rhombohedral HfCrNO (No. 160) / DFT-PBEsol / cell volume per atom: 10 Å3/atom